{"formula": "monolayer of MoS2, then modified (S replaced by 2 O: 2.9 per nm²)", "case": "recoil ejection of O from the surface, single recoil event of 7.327 eV, outermost O knocked outward at 0° to the surface normal, 1 O-Mo bond to the substrate, 1.40 nm² supercell at 0 K", "xc": "r²SCAN molecular dynamics", "upward displacement of the O atom at 6.16 fs [Å]": 0.53, "upward displacement of the O atom at 14.32 fs [Å]": 1.05, "upward displacement of the O atom at 25.3 fs [Å]": 1.56, "upward displacement of the O atom at 39.79 fs [Å]": 2.04, "upward displacement of the O atom at 60.45 fs [Å]": 2.55}
{"formula": "amorphous Si2N2O with NH2, OH and NH at 1.7, 3.4 and 3.4 per nm² respectively", "case": "recoil ejection of O from the surface, one trajectory with 17.06 eV imparted along the outward normal to O lying 2.79 Å below the uppermost atom and held to the surface by 2 O-Si bonds, 1.18 nm² surface cell at 0 K", "xc": "r²SCAN molecular dynamics", "remark": "a learned potential made the glass", "upward displacement of the O atom at 43.6 fs [Å]": 3.58, "upward displacement of the O atom at 52.6 fs [Å]": 4.04}